Simulation summary

crystal	system	functional	hole effective mass m<sub>h</sub>* harmonically averaged over directions [m0]	energy difference ΔE with respect to the unstrained lattice [meV atom⁻¹]	mean in-plane normal stress in the tension-positive convention [GPa]
aluminum nitride AlN	(0001) in-plane biaxial strain of -2%	GGA-PBEsol	0.860	13.03	-9.736